DFT results

La2AuP2O (C2/m, no. 12); HSE06 + SOC; undoped σ/τ along the second-best conducting axis at room temperature: 0.086 ×10¹⁸ per Ω m s
Ba6Hf5S16 (I4/mmm, no. 139); r2SCAN + SOC (remark: The undoped crystal's own electrons and holes change the coefficient by 10 μV/K or more up to 10¹⁹ per cm³ at 900 K, and the second set's often at heavier doping and lower temperature too. Those values, of which some even have their sign reversed, hang on the gap, and on giving electrons and holes the same relaxation time. r2SCAN usually makes a gap too narrow. HSE06 gives these bands a gap of 1.32 eV); undoped electrical conductivity over relaxation time along the c axis at 600 K: 1.4e-05 ×10¹⁸ per Ω m s; undoped electrical conductivity over relaxation time along the c axis at 900 K: 0.00063 ×10¹⁸ per Ω m s